Computed values

* Ca5 Se6 Sr1 (space group C2/m): r²SCAN+D3(BJ) enthalpy of formation -2.4 eV/atom
* Ag7 Hg1 Pd6 (space group C2): PET-MAD-S 1.6 (machine-learned potential) enthalpy of formation -0.1 eV/atom
* Pt5 Ti1 V4 (space group P4/mmm): MACE-MPA-0 (machine-learned potential) enthalpy of formation -0.6 eV/atom
* HfZr3Co4Ni4In4 (space group P-43m): r2SCAN enthalpy of formation -0.4 eV/atom
* Ge1 In1 Te3 (space group P2_1/m): vdW-DF3-opt1 (remark: doubtful: it includes the strain energy of another functional's geometry) enthalpy of formation -0.1 eV/atom
* N5 Nb2 Ti2 Zr1 (space group I4mm): r²SCAN+D3(BJ) enthalpy of formation -1.7 eV/atom
* Cd5 S5 Se1 Zn1 (space group Cm): r²SCAN+rVV10 enthalpy of formation -0.8 eV/atom
* Sn2AsTe (space group R-3m): PBEsol enthalpy of formation -0.2 eV/atom